wurtzite Zn0.67Mg0.33O doped with Al (12.5% of cation sites), charge-compensated by cation vacancies (6.25% of cation sites), zero stress, single Zn23Mg16Al6O48 SQS, monodomain state by HSE06 (remark: the same calculation in r2SCAN+rVV10 missed its lab check) -> piezoelectric strain coefficient d33 16.1 pm/V, piezoelectric strain coefficient d31 -6.6 pm/V, piezoelectric strain coefficient d15 -8.2 pm/V, effective d33,f of a film clamped by its substrate, along c 9.10 pm/V
polar Pca2₁ Hf0.5Zr0.5O2 containing Sc on 12.5% of cation sites together with compensating O-site vacancies on 3.12% of O sites, zero external stress, one Hf14Zr14Sc4O62 SQS supercell, one domain, index 1 for the long axis and 3 for the polar axis, pointing along P relative to fluorite by r2SCAN+rVV10 (remark: not checked against measurements; functionals disagree widely) -> piezoelectric strain coefficient d33 0.6 pm/V, effective d33,f of a film clamped by its substrate, along c 0.17 pm/V
Ce-doped Pca21 HfO2, 12.5% of cation sites, with (010)-layered dopants occupying adjacent cation planes in sequence, fully relaxed (zero stress), Hf28Ce4O64 supercell, single ferroelectric domain, Voigt axes 1 ∥ long lattice vector and 3 ∥ P counted from fluorite by HSE06 (remark: not checked against measurements) -> piezoelectric strain coefficient d33 -2.6 pm/V, piezoelectric strain coefficient d31 -4.0 pm/V, piezoelectric strain coefficient d32 -1.0 pm/V, piezoelectric strain coefficient d15 -3.4 pm/V, piezoelectric strain coefficient d24 6.3 pm/V, effective d33,f of a film clamped by its substrate, along c -4.06 pm/V
wurtzite Al0.75Sc0.25N with 2.08% Zn and 2.08% Zr on the cation sublattice, zero stress, single Al34Sc12ZrZnN48 SQS, monodomain state by HSE06 (remark: the same calculation in r2SCAN+rVV10 missed its lab check) -> piezoelectric strain coefficient d33 15.3 pm/V, piezoelectric strain coefficient d31 -5.7 pm/V, piezoelectric strain coefficient d15 -2.7 pm/V, effective d33,f of a film clamped by its substrate, along c 9.23 pm/V
wz-ZnO with Mg on 50% of all cation sites, added plane by plane to adjacent (0001) layers, relaxed lattice, Zn24Mg24O48 simulation cell, single ferroelectric domain by r2SCAN+rVV10 (remark: this method missed its lab check) -> piezoelectric strain coefficient d33 17.8 pm/V, piezoelectric strain coefficient d31 -7.7 pm/V, piezoelectric strain coefficient d15 -10.1 pm/V, effective d33,f of a film clamped by its substrate, along c 8.75 pm/V
polar Pca2₁ phase of ZrO2 with 6.25 cat.% La and H on 3.12% of anion sites, zero external stress, one Zr30La2O62H2 SQS supercell, one domain, index 1 for the long axis and 3 for the polar axis, pointing along P relative to fluorite by r2SCAN+rVV10 (remark: not checked against measurements) -> piezoelectric strain coefficient d33 -3.0 pm/V, piezoelectric strain coefficient d31 -2.8 pm/V, piezoelectric strain coefficient d32 -2.9 pm/V, piezoelectric strain coefficient d15 -3.2 pm/V, piezoelectric strain coefficient d24 7.5 pm/V, effective d33,f of a film clamped by its substrate, along c -4.84 pm/V
wurtzite ZnO doped with 16.7% Ca on the cation sites, zero stress, single Zn40Ca8O48 SQS, monodomain state by HSE06 (remark: the same calculation in r2SCAN+rVV10 missed its lab check) -> piezoelectric strain coefficient d33 19.1 pm/V, piezoelectric strain coefficient d31 -8.3 pm/V, piezoelectric strain coefficient d15 -10.1 pm/V, effective d33,f of a film clamped by its substrate, along c 8.82 pm/V
polar orthorhombic (Pca21) Hf0.5Zr0.5O2 with La on 6.25% of the cation sites and compensating vacancies on 1.56% of the O sites, stress-free, one quasi-random Hf15Zr15La2O63 cell, single domain, axis 1 the long one and 3 along the polarization as counted from fluorite by HSE06 (remark: not checked against measurements) -> piezoelectric strain coefficient d33 -1.7 pm/V, piezoelectric strain coefficient d31 -4.5 pm/V, piezoelectric strain coefficient d32 -2.4 pm/V, piezoelectric strain coefficient d15 -5.8 pm/V, piezoelectric strain coefficient d24 5.9 pm/V, effective d33,f of a film clamped by its substrate, along c -3.69 pm/V
Pca2_1 Hf0.5Zr0.5O2:(Al,Sc) with 3.12% Al and 3.12% Sc on the cation sublattice and 1.56% charge-compensating V_O on the O sublattice, zero external stress, one Hf15Zr15AlScO63 SQS supercell, one domain, index 1 for the long axis and 3 for the polar axis, pointing along P relative to fluorite by HSE06 (remark: not checked against measurements) -> piezoelectric strain coefficient d33 -1.7 pm/V, piezoelectric strain coefficient d31 -5.6 pm/V, piezoelectric strain coefficient d32 -1.7 pm/V, piezoelectric strain coefficient d15 -4.7 pm/V, piezoelectric strain coefficient d24 7.0 pm/V, effective d33,f of a film clamped by its substrate, along c -3.49 pm/V
wurtzite Al0.67Sc0.33N with Gd on 8.33% of the cation sites, stress-free, one quasi-random Al28Sc16Gd4N48 cell, single domain by PBEsol (remark: the same calculation in r2SCAN+rVV10 missed its lab check) -> piezoelectric strain coefficient d33 32.3 pm/V, piezoelectric strain coefficient d31 -12.1 pm/V, piezoelectric strain coefficient d15 -3.3 pm/V, effective d33,f of a film clamped by its substrate, along c 14.90 pm/V
polar orthorhombic (Pca21) HfO2 with Y on 6.25% of the cation sites, Gd on 6.25% of the cation sites and compensating vacancies on 3.12% of the O sites, stress-free, one quasi-random Hf28Y2Gd2O62 cell, single domain, axis 1 the long one and 3 along the polarization as counted from fluorite by r2SCAN+rVV10 (remark: not checked against measurements) -> piezoelectric strain coefficient d33 -1.4 pm/V, piezoelectric strain coefficient d31 1.0 pm/V, piezoelectric strain coefficient d32 -2.9 pm/V, piezoelectric strain coefficient d15 2.6 pm/V, piezoelectric strain coefficient d24 8.0 pm/V, effective d33,f of a film clamped by its substrate, along c -2.06 pm/V
polar Pca2₁ HfO2 containing Ca on 6.25% of cation sites together with compensating O-site vacancies on 3.12% of O sites, zero external stress, one Hf30Ca2O62 SQS supercell, one domain, index 1 for the long axis and 3 for the polar axis, pointing along P relative to fluorite by r2SCAN (remark: not checked against measurements) -> piezoelectric strain coefficient d33 -1.2 pm/V, piezoelectric strain coefficient d31 -2.6 pm/V, piezoelectric strain coefficient d32 -2.4 pm/V, piezoelectric strain coefficient d15 -3.3 pm/V, piezoelectric strain coefficient d24 5.8 pm/V, effective d33,f of a film clamped by its substrate, along c -2.74 pm/V